r2SCAN meta-GGA gives MgSc$_2$Co in #123 a computed band gap of 0.0 eV. HSE06+BSE gives KYbO$_2$ in #166 an E$_b$^exc of the direct-exciton ground state of 0.581 eV, a photon energy of the first optically allowed exciton resonance of 5.175 eV and a refractive index at 589 nm including excitonic effects of 1.915. DFT (PBEsol) predicts that CePtSi in P63/mmc (on the lattice of CeNiSi) has a bulk modulus B of 192 GPa. DFT (PBEsol) predicts that Al6LuY in No. 123 has a ΔE$_f$ of -0.4 eV atom⁻¹. DFT (PBEsol) predicts that Sc$_6$ZrNb in #25 has an average DOS within approximately ±0.2 eV of the Fermi level of 1.427 states/eV per atom. r2SCAN meta-GGA predicts that CuGaBr$_4$ in #82 has a Hill shear modulus of 7.02 GPa, an E$_{Hill}$ of 17.18 GPa, an elastic stiffness c11 of 15.32 GPa, an elastic stiffness c12 of 3.37 GPa and an elastic stiffness c13 of 10.64 GPa. DFT (PBEsol) predicts that Hf$_2$CoIr$_2$NiAl$_2$ in #115 (remark: without LO-TO splitting) has a top zone-centre optical mode of 311 cm^-1. PET-MAD-S 1.6+D3(BJ) (machine-learned potential) gives MgY$_2$Se$_4$ in #39 a V/N of 32 Å3/atom. HSE06 hybrid DFT gives Al2S3 in Cm a ρ$_{calc}$ of 2.061 g/cm3, a ⟨d$_{NN}$⟩ of 2.212 Å, a cell parameter a of 16.21 Å, a b of 3.664 Å, a length of lattice vector c of 8.992 Å and a β angle of the conventional unit cell of 115.0 degrees. In experiments on Al2S3 (hexagonal, P63mc), the density is 2.37 g/cm³. HSE06+D3 gives C2H8Cl2N4Te2Zn in P-1 (remark: doubtful) an electron effective mass m* of 2.38 m_0. vdW-DF-cx predicts that B2 NiTi (at p = 8 GPa) has a R at 589 nm of 32.81 %, a n(589 nm) of 2.936, an absorption index k at 589 nm of 1.410, a n(193 nm) of 0.737 and an absorption index k at 193 nm of 2.100. optB86b-vdW predicts that Fe$_3$Co$_4$Pd$_3$ in #156 has a net magnetization of 1.6 Bohr magnetons per atom.